formula & theory & r(Mo–S) for the bond formed in the first product [angstrom] & Mayer's bond order for the new molybdenum-sulfur bond in the first-listed product & first product's Hirshfeld charge on molybdenum [e] & interatomic distance R(H-Br) of the newly created bond in the second product [angstrom] & Mayer's bond order for the new hydrogen-bromine bond in the second-listed product \\
\hline
gas-phase reaction MoO2Br2 + CH3SH → MoO2(CH3S)Br + HBr & ωB97X-D3(BJ) & 2.28 & 1.19 & 0.80 & 1.42 & 0.99 \\